Computed values

* pristine Cu(100), ordered monolayer of the alkyne C20H38 (R-C≡CH → RCC* + ½ H2, R = octadecyl), molecular coverage 3.94 nm⁻², 1 per periodic cell: optB88-vdW on rev-vdW-DF2 geometries (remark: not checked against measurements; noisy by about 0.05 eV) φ (uncoated substrate) 4.82 eV